DFT results

According to r2SCAN+U, triclinic MnP2O7 (P-1, No. 2) has a nearest neighbours (P–O) of 1.51 Å and a nearest neighbours (Mn–O) of 1.87 Å.
At the r2SCAN+rVV10 level, cubic Ho2CdS4 (Fd-3m, No. 227) shows a nearest neighbours (Cd–S) of 2.55 Å and a nearest neighbours (Ho–S) of 2.71 Å.